1. CuLiCs<sub>2</sub>F<sub>6</sub> [P-3m1, No. 164]: DFT (r2SCAN) m<sub>e</sub>* 47.00 m₀
2. Y3CoRh [P21/m]: DFT (r2SCAN) second-order elastic constant C<sub>11</sub> 95.8 GPa, second-order elastic constant C<sub>12</sub> 62.9 GPa, second-order elastic constant C<sub>13</sub> 53.1 GPa, second-order elastic constant C<sub>22</sub> 112 GPa, second-order elastic constant C<sub>23</sub> 59.1 GPa, second-order elastic constant C<sub>33</sub> 71.0 GPa
3. Fe<sub>5</sub>VTi<sub>2</sub>B<sub>2</sub> [P4/mbm, No. 127]: DFT (r2SCAN) Fermi-level density of states 0.40 per eV per atom
4. InAgRbF<sub>6</sub> [C2, No. 5]: r²SCAN shifted to the HSE06 gap direct absorption edge (α = 1 μm⁻¹) 2.91 eV, theoretical absorption onset relative to the band gap 0.04 eV, direct absorption edge (α = 10 μm⁻¹) 4.72 eV, direct absorption coefficient at 589 nm 0.00 per μm, ideal solar cell efficiency for a 0.5 μm thick absorber with direct absorption only 2.2 %
5. cesium tetrachloroplatinate [P4/mmm, No. 123]: r²SCAN+rVV10 shifted to the HSE06 gap real part of the refractive index at 589 nm with the electric field perpendicular to c 1.77, refractive index n<sub>c</sub> at 589 nm 1.64
6. Sr2Au3Sb [Fmmm]: DFT (r2SCAN) V<sub>zz</sub> at the Sb nucleus -18.1 ×10²¹ V/m², EFG asymmetry parameter η at the Sb site 0.03, Sb quadrupolar coupling constant C<sub>Q</sub> (absolute value) 238 MHz, position of the highest-frequency peak in the antimony NQR spectrum 71.4 MHz
7. TiBeKS<sub>3</sub> [Cmcm, No. 63]: DFT (r2SCAN) Ti 3d partial density of states at the Fermi level per eV per Ti atom 0.52, S 3p partial density of states at the Fermi level per eV per S atom 0.023
8. VTaHfO<sub>6</sub> [P4<sub>2</sub>nm, No. 102]: r²SCAN+U net magnetic moment μ 0.00 μB/atom